First-principles data

The initial uptake of MoCl5 after the inhibitor acetylacetone (enol) (100 Pa; a full layer wherever it stays) on a-Si<sub>3</sub>N<sub>4</sub> (4.3 NH<sub>2</sub>/nm², 4.3 NH/nm²) vs. a-SiO<sub>2</sub> (4.1 OH/nm²) (under 10 Pa of precursor) was studied in transition-state theory on HSE06-D3(BJ)//r²SCAN+rVV10 (no better than guessing on published processes) (remark: r2SCAN+rVV10 missed its lab check on sticking probabilities; first steps on ideal surfaces, not a film's selectivity; one patch of a glass that a learned potential made; the slab has a lower form; this approach missed its lab check on selectivity; uptake on Si3N4 may be too high; uptake on SiO2 may be too low), where its decadic logarithm of the uptake rate ratio r(Si<sub>3</sub>N<sub>4</sub>)/r(SiO<sub>2</sub>) at 250 °C equals 0.3 and its decadic logarithm of the uptake rate ratio r(Si<sub>3</sub>N<sub>4</sub>)/r(SiO<sub>2</sub>) at 400 °C equals 1.1.